Formula & System & Theory & Remark & Second-order elastic constant C44 [GPa] & Second-order elastic constant C55 [GPa] & Second-order elastic constant C66 [GPa] \\
\hline
barium-doped HfO2 in the polar Pca2_1 phase, Ba on 3.12% of cation sites with compensating V_O on 1.56% of O sites & no applied stress, random alloy modelled by one Hf31BaO63 SQS, single-domain, axis convention: 1 the longest axis, 3 parallel to P on the fluorite-referenced branch & DFT-PBEsol & not checked against measurements & 88 & 85 & 119 \\
polar orthorhombic (Pca21) ZrO2 with Ti on 6.25% of the cation sites & (111) film at 0% biaxial strain, one quasi-random Zr30Ti2O64 cell, single domain, axis 1 the long one and 3 along the polarization as counted from fluorite & r²SCAN+rVV10 & not checked against measurements & 84 & 78 & 121 \\
gallium-doped ZrO2 in the polar Pca2_1 phase, Ga on 6.25% of cation sites with compensating V_O on 1.56% of O sites & Zr30Ga2O63 SQS (one configuration), (001) film, in-plane strain +2% biaxial, single domain, long axis labelled 1, polarization axis labelled 3 with its sense taken from the fluorite parent & DFT-PBEsol & not checked against measurements & 65 & 39 & 73 \\
scandium-doped HfO2 in the polar Pca2_1 phase, Sc on 12.5% of cation sites with compensating V_O on 3.12% of O sites & Hf28Sc4O62 SQS (one configuration), (111) film, in-plane strain +2% biaxial, single domain, long axis labelled 1, polarization axis labelled 3 with its sense taken from the fluorite parent & DFT (LDA) & not checked against measurements & 70 & 72 & 105 \\
Ti-doped polar orthorhombic ZrO2 (Pca2₁) with Ti on 18.8% of cation sites & no applied stress, random alloy modelled by one Zr26Ti6O64 SQS, single-domain, axis convention: 1 the longest axis, 3 parallel to P on the fluorite-referenced branch & r²SCAN+rVV10 & not checked against measurements & 74 & 49 & 104 \\
polar orthorhombic (Pca21) ZrO2 with Pb on 3.12% of the cation sites and compensating vacancies on 1.56% of the O sites & stress-free, one quasi-random Zr31PbO63 cell, single domain, axis 1 the long one and 3 along the polarization as counted from fluorite & DFT (LDA) & not checked against measurements & 83 & 87 & 118 \\
HfO2 in space group Pca2₁ (No. 29) & (101) film with εxx = εyy = -2% in the film plane, monodomain, index 1 for the long axis, index 3 for the polarization direction relative to fluorite & DFT-PBEsol & not checked against measurements & 97 & 101 & 146 \\
HfO2 (polar orthorhombic, No. 29) doped with Lu and Nb on 3.12% and 3.12% of the cation sites respectively & no applied stress, random alloy modelled by one Hf30LuNbO64 SQS, single-domain, axis convention: 1 the longest axis, 3 parallel to P on the fluorite-referenced branch & DFT-r2SCAN & not checked against measurements & 95 & 91 & 134 \\
polar orthorhombic (Pca21) ZrO2 with Mg on 3.12% of the cation sites and compensating vacancies on 1.56% of the O sites & (111) film at +2% biaxial strain, one quasi-random Zr31MgO63 cell, single domain, axis 1 the long one and 3 along the polarization as counted from fluorite & DFT-r2SCAN & not checked against measurements & 70 & 49 & 88 \\
ZrO2 (polar orthorhombic, No. 29) doped with Sr and Mo on 3.12% and 3.12% of the cation sites respectively & no applied stress, random alloy modelled by one Zr30SrMoO64 SQS, single-domain, axis convention: 1 the longest axis, 3 parallel to P on the fluorite-referenced branch & DFT-r2SCAN & not checked against measurements & 80 & 67 & 108 \\
gadolinium-doped HfO2 in the polar Pca2_1 phase, Gd on 12.5% of cation sites with compensating V_O on 3.12% of O sites & no applied stress, random alloy modelled by one Hf28Gd4O62 SQS, single-domain, axis convention: 1 the longest axis, 3 parallel to P on the fluorite-referenced branch & DFT-r2SCAN & not checked against measurements & 79 & 60 & 103 \\
barium-doped ZrO2 in the polar Pca2_1 phase, Ba on 6.25% of cation sites with compensating V_O on 3.12% of O sites & Zr30Ba2O62 SQS (one configuration), (111) film, in-plane strain 0% biaxial, single domain, long axis labelled 1, polarization axis labelled 3 with its sense taken from the fluorite parent & r²SCAN+rVV10 & not checked against measurements & 82 & 76 & 99 \\
Te-doped polar orthorhombic HfO2 (Pca2₁) with Te on 12.5% of cation sites & no applied stress, random alloy modelled by one Hf28Te4O64 SQS, single-domain, axis convention: 1 the longest axis, 3 parallel to P on the fluorite-referenced branch & r²SCAN+rVV10 & not checked against measurements & 97 & 97 & 121 \\
holmium-doped Hf0.5Zr0.5O2 in the polar Pca2_1 phase, Ho on 6.25% of cation sites with compensating V_O on 1.56% of O sites & no applied stress, random alloy modelled by one Hf15Zr15Ho2O63 SQS, single-domain, axis convention: 1 the longest axis, 3 parallel to P on the fluorite-referenced branch & DFT-r2SCAN & not checked against measurements & 85 & 77 & 114 \\
lanthanum-doped ZrO2 in the polar Pca2_1 phase, La on 6.25% of cation sites with compensating V_O on 1.56% of O sites & Zr30La2O63 SQS (one configuration), (001) film, in-plane strain 0% biaxial, single domain, long axis labelled 1, polarization axis labelled 3 with its sense taken from the fluorite parent & DFT-r2SCAN & not checked against measurements & 80 & 70 & 102 \\
barium-doped HfO2 in the polar Pca2_1 phase, Ba on 3.12% of cation sites with compensating V_O on 1.56% of O sites & Hf31BaO63 SQS (one configuration), (001) film, in-plane strain +1% biaxial, single domain, long axis labelled 1, polarization axis labelled 3 with its sense taken from the fluorite parent & DFT-r2SCAN & not checked against measurements & 89 & 74 & 110 \\
polar orthorhombic (Pca21) ZrO2 with Al on 3.12% of the cation sites, Gd on 3.12% of the cation sites and compensating vacancies on 1.56% of the O sites & stress-free, one quasi-random Zr30AlGdO63 cell, single domain, axis 1 the long one and 3 along the polarization as counted from fluorite & r²SCAN+rVV10 & not checked against measurements & 78 & 72 & 108 \\
polar orthorhombic (Pca21) ZrO2 with Y on 6.25% of the cation sites and Nb on 6.25% of the cation sites & stress-free, one quasi-random Zr28Y2Nb2O64 cell, single domain, axis 1 the long one and 3 along the polarization as counted from fluorite & DFT-PBEsol & not checked against measurements & 79 & 81 & 116 \\
HfO2 (polar orthorhombic, No. 29) doped with Lu and Ta on 12.5% and 12.5% of the cation sites respectively & no applied stress, random alloy modelled by one Hf24Lu4Ta4O64 SQS, single-domain, axis convention: 1 the longest axis, 3 parallel to P on the fluorite-referenced branch & DFT-PBEsol & not checked against measurements & 87 & 87 & 128 \\
HfO2 (polar orthorhombic, No. 29) doped with Y and Nb on 3.12% and 3.12% of the cation sites respectively & no applied stress, random alloy modelled by one Hf30YNbO64 SQS, single-domain, axis convention: 1 the longest axis, 3 parallel to P on the fluorite-referenced branch & DFT-PBEsol & not checked against measurements & 89 & 90 & 131 \\
polar orthorhombic (Pca21) ZrO2 with In on 12.5% of the cation sites and compensating vacancies on 3.12% of the O sites & stress-free, one quasi-random Zr28In4O62 cell, single domain, axis 1 the long one and 3 along the polarization as counted from fluorite & r²SCAN+rVV10 & not checked against measurements & 74 & 62 & 99 \\
Hf0.5Zr0.5O2 in space group Pca2₁ (No. 29) & Hf16Zr16O64 SQS (one configuration), (101) film, in-plane strain -1% biaxial, single domain, long axis labelled 1, polarization axis labelled 3 with its sense taken from the fluorite parent & DFT-PBEsol & not checked against measurements & 90 & 94 & 134 \\
bismuth-doped ZrO2 in the polar Pca2_1 phase, Bi on 18.8% of cation sites with compensating V_O on 4.69% of O sites & no applied stress, random alloy modelled by one Zr26Bi6O61 SQS, single-domain, axis convention: 1 the longest axis, 3 parallel to P on the fluorite-referenced branch & DFT-PBEsol & not checked against measurements; a more distorted form of the stress-free polar phase is lower & 64 & 25 & 76 \\
ZrO2 (polar orthorhombic, No. 29) doped with La and Nb on 6.25% and 6.25% of the cation sites respectively & Zr28La2Nb2O64 SQS (one configuration), (001) film, in-plane strain -2% biaxial, single domain, long axis labelled 1, polarization axis labelled 3 with its sense taken from the fluorite parent & DFT-PBEsol & not checked against measurements & 77 & 84 & 127 \\